crystal & space group & case & theory & a-axis lattice constant [Å] & b lattice parameter [Å] & unit cell dimension c [Å] & crystal density [g cm⁻³] & out-of-plane strain ε$_{⊥}$ for the (100) orientation [%] \\
\hline
GeHf$_{2}$O$_{6}$ & C222 & -2% (100) biaxial strain & PBE & 6.241 & 9.987 & 6.439 & 4.350 & 2.742 \\